Simulation summary

TS3 structure on the Mo–O cleavage pathway of MoO2(OH)-OMoO2OH (a molecular model of MoO3) reacting with H3PO4 in water, 4 further explicit waters, etchant at 1 mol/L, a path on which the metal first binds the new group; at this point: Mo-O breaks | ωB97M-V/SMD//B3LYP-D4 | Wiberg bond order between the central Mo and the leaving O: 0.04 | net atomic charge of the molybdenum centre from intrinsic atomic orbitals: 1.92 e | IAO-derived partial atomic charge on the O being displaced: -0.79 e
second intermediate in the aqueous cleavage of the Mo-O bond of MoO2(OH)-OMoO2OH (a cluster model of MoO3) by oxalic acid, 3 further explicit waters, etchant at 1 mol/L, a path on which the metal first binds the new group; at this point: with the bond whole and a new group other than water on the metal | ωB97M-V/SMD//B3LYP-D4 | Wiberg bond order between the central Mo and the leaving O: 0.70 | net atomic charge of the molybdenum centre from intrinsic atomic orbitals: 1.87 e | IAO-derived partial atomic charge on the O being displaced: -0.75 e